* orthorhombic ordered Ba$_{0.25}$Ca$_{0.75}$O [Cmmm]: DFT-r2SCAN min. optical phonon freq. at Γ (imag. as negative) 99.72 1/cm
* rhombohedral GaNi$_2$Fe$_2$ [R-3m], lattice parameters set to Fe$_2$Ni$_2$Al values: DFT-r2SCAN min. optical phonon freq. at Γ (imag. as negative) 178.1 1/cm
* orthorhombic Bi$_2$TeO$_6$ [Ccce], lattice parameters set to Bi$_2$SeO$_6$ values: DFT-PBEsol min. optical phonon freq. at Γ (imag. as negative) -68.40 1/cm
* BaPtCd3 [I4mm], on the lattice of BaPtIn3: SevenNet-l3i5 (machine-learned potential) min. optical phonon freq. at Γ (imag. as negative) 36.10 1/cm